Calculated properties

| formula | space group | case | theory | remark | isotropic hyperfine parameter a for ¹¹B [MHz] | A_dip(¹¹B) (A∥ = A_iso + 2A_dip) [MHz] |
|---|---|---|---|---|---|---|
| h-BN | P63/mmc | C on N's site next to Si on B's site, at the measured lattice, charge +1, spin 1/2, about Cs symmetry, nucleus: B with 2 N at 1.43 to 1.44 Å and 1 C at 1.51 Å, 1.51 Å from the atom with the most spin, mean of 2 alike | HSE06 | in a test radical the isotropic part was over 25% off the all-electron value | -20.2 | 2.31 |